Computed values

| Formula | Symmetry | Case | Method | Remark | Result |
|---|---|---|---|---|---|
| hydroxyl-terminated hexagonal La2O3(0001) with a surface OH density of 10.0 nm⁻² | - | C atom (in C9H17N2Zr; bonded to 3 H and N; one of 4 alike) of the adsorbed product of the step O-H* + ZrCp(NMe2)3 → O-Zr(C5H5)(NMe2)2* + HNMe2, adsorbed at an areal density of 0.83/nm² | PBEsol ΔSCF on r²SCAN+rVV10 geometries | its lab check passed, but had no case like this; one of several forms of this termination; the surface is metastable, as it has a lower form; the product may have lower forms; a little less sure, as it converged slowly | C 1s core-electron binding energy (CEBE) from the adsorbate-free substrate's vacuum level on a scale anchored to one measured line 289.05 eV |
| Al(CH3)2Cl + SiF2 → Al(SiClF2)(CH3)2 (insertion, gas phase) | - | - | CCSD(T)//ωB97X-D3(BJ) | - | molar reaction enthalpy ΔrH at T = 298 K -63.2 kJ mol⁻¹ |
| a-TiO2 | - | one He atom, at the top of the barrier for crossing a ring of 6 Ti and 6 O at one periodic cell's bottleneck, centred 1.34 Å from the nearest atom of the undisturbed structure, closest gas–glass contact He–O 2.02 Å | r²SCAN+rVV10 | a learned potential made the glass; bonds of the glass change | QTAIM charge of He -0.03 e; maximum atomic displacement of the glass 1.21 angstrom; glass-network distortion energy ΔE_dist 0.86 eV |
| Re | P63/mmc, #194 | (0001) I2 intrinsic stacking fault, biaxially compressed by 2% in the plane | r²SCAN | not checked against measurements | fault energy per unit area 208 mJ/m² |
| the reaction CCHCHCCCO* → CCHCHCC* + CO* on Rh(211) | - | - | harmonic transition-state theory on RPBE//rev-vdW-DF2 | - | 200 °C forward rate constant, log10(k/s⁻¹) 13.0; 300 °C forward rate constant, log10(k/s⁻¹) 13.1; 400 °C forward rate constant, log10(k/s⁻¹) 13.1; lg(k_rev/s⁻¹) at 300 °C, site-normalised, unit coverages -1.2 |
| Y-doped, O-deficient tetragonal ZrO2 (P42/nmc) with Y on 6.25% of cation sites and compensating vacancies on 1.56% of O sites | - | epitaxial constraint: polar phase (111), biaxial strain +3%, orientation of lowest energy for this phase, 1 SQS, Zr30Y2O63 | HSE06 on r²SCAN+rVV10 geometries | the same calculation in r2SCAN+rVV10 missed its lab check; the tetragonal cell is distorted, and is tetragonal only on average | total energy minus that of the monoclinic film 21.3 meV per formula unit |
| amorphous In-Ga-O with In:Ga = 1:2 | - | O atom (bonded to 1 In and 2 Ga; 3.18 Å from the defect) at an O vacancy holding one H (charge +1; as H on metal; the missing O was bonded to 4 In; nearest metals In at 2.1 Å, In at 2.2 Å, In at 2.3 Å, Ga at 3.3 Å and In at 3.6 Å) | HSE06 on r²SCAN geometries | such values missed their lab check; a learned potential made the glass | C_Q(¹⁷O) 5.19 MHz |
| the gas-phase ligand exchange Cu(dmap)2 + BH3 → CuH(dmap) + BH2OCH(CH2N(CH3)2)(CH3) | - | dmap: 1-dimethylamino-2-propoxide | transition-state theory with Eckart tunneling on PW6B95-D3(BJ)//ωB97X-D3(BJ) | not checked against measurements; in ωB97M-V at 300 °C it's limited by collisions, so only an upper bound; overstated, as the saddle lies below the reactants | decadic logarithm of the reaction rate constant in cm³ per molecule per second at 100 °C in the high-pressure limit -9.2; decadic logarithm of the reaction rate constant in cm³ per molecule per second at 200 °C in the high-pressure limit -9.2; decadic logarithm of the reaction rate constant in cm³ per molecule per second at 300 °C in the high-pressure limit -9.1; decadic logarithm of the reaction rate constant in cm³ per molecule per second at 400 °C in the high-pressure limit -9.2 |